Calculated properties

cubic Ca₄Ta₆O₁₉ (space group I23)
functional: r2SCAN shifted to the HSE06 gap
photon energy at which the direct absorption coefficient reaches 10 μm⁻¹: 5.27 eV
direct absorption coefficient at 589 nm: 0.00 per μm
ideal solar cell efficiency for a 0.5 μm thick absorber with direct absorption only: 0.0 %